InP, tungsten interstitial; r2SCAN+rVV10; QTAIM charge of the W atom with the defect in the +4 charge state 0.99 e; QTAIM charge of the W atom with the defect in the +3 charge state 0.86 e; QTAIM charge of the W atom with the defect in the +2 charge state 0.70 e; QTAIM charge of the W atom with the defect in the +1 charge state 0.59 e
bixbyite In2O3 (space group Ia-3, #206), tungsten interstitial; r²SCAN (remark: this charge state isn't settled); QTAIM charge of the W atom with the defect in the +6 charge state 3.04 e; QTAIM charge of the W atom with the defect in the +5 charge state 2.71 e; QTAIM charge of the W atom with the defect in the +4 charge state 2.44 e
ordered PbZr0.5Ti0.5O3 (space group R3m, #160), tungsten interstitial; r²SCAN; QTAIM charge of the W atom with the defect in the +6 charge state 2.80 e; QTAIM charge of the W atom with the defect in the +2 charge state 1.56 e; QTAIM charge of the W atom with the defect in the +1 charge state 1.25 e; QTAIM charge of the W atom with the defect in the 0 charge state 1.10 e; QTAIM charge of the W atom with the defect in the -1 charge state 0.84 e; QTAIM charge of the W atom with the defect in the -2 charge state 0.62 e
α-Al2O3 (space group R-3c, #167), substitutional tungsten impurity at the aluminum site; r²SCAN (remark: this charge state isn't settled); QTAIM charge of the W atom with the defect in the -4 charge state -0.57 e
ferroelectric TaLiO3 (space group R3c, #161), tungsten interstitial; r²SCAN; QTAIM charge of the W atom with the defect in the +1 charge state 1.65 e; QTAIM charge of the W atom with the defect in the 0 charge state 1.34 e
α-AlF3 (space group R-3c, #167), substitutional tungsten impurity at the aluminum site; r²SCAN; QTAIM charge of the W atom with the defect in the +3 charge state 3.56 e; QTAIM charge of the W atom with the defect in the +2 charge state 3.19 e; QTAIM charge of the W atom with the defect in the +1 charge state 2.76 e; QTAIM charge of the W atom with the defect in the 0 charge state 2.23 e; QTAIM charge of the W atom with the defect in the -1 charge state 1.54 e; QTAIM charge of the W atom with the defect in the -2 charge state 0.94 e
GaN, substitutional tungsten impurity at the gallium site; r²SCAN; QTAIM charge of the W atom with the defect in the +3 charge state 2.53 e; QTAIM charge of the W atom with the defect in the +2 charge state 2.27 e; QTAIM charge of the W atom with the defect in the +1 charge state 1.96 e
Ge, tungsten interstitial; r²SCAN; QTAIM charge of the W atom with the defect in the +1 charge state 0.44 e; QTAIM charge of the W atom with the defect in the 0 charge state 0.43 e
cubic diamond (C), substitutional tungsten dopant; r²SCAN; QTAIM charge of the W atom with the defect in the +2 charge state 1.89 e; QTAIM charge of the W atom with the defect in the +1 charge state 1.73 e; QTAIM charge of the W atom with the defect in the 0 charge state 1.46 e; QTAIM charge of the W atom with the defect in the -1 charge state 1.20 e
ordered Hf0.5Zr0.5O2 (space group Cmmm, #65), substitutional tungsten impurity at the zirconium site; r²SCAN; QTAIM charge of the W atom with the defect in the +2 charge state 3.21 e; QTAIM charge of the W atom with the defect in the +1 charge state 2.85 e; QTAIM charge of the W atom with the defect in the 0 charge state 2.49 e; QTAIM charge of the W atom with the defect in the -1 charge state 2.09 e
rutile (TiO2), tungsten interstitial; r²SCAN (remark: the guest may have taken a host atom's site; this charge state isn't settled); QTAIM charge of the W atom with the defect in the +6 charge state 3.20 e; QTAIM charge of the W atom with the defect in the +4 charge state 2.83 e